First-principles data

When fluorine hopping between interstitial positions in molybdenum disilicide (No. 139) (highest saddle point for diffusion in the (001) plane, F coordinated by 2 Si and 1 Mo) is calculated with r2SCAN, the shortest F-Si distance is 1.68 Å, the shortest F-Mo distance is 2.09 Å, the distance of F from the nearest ideal Si site is 1.11 Å and the length of F's hop is 1.86 Å.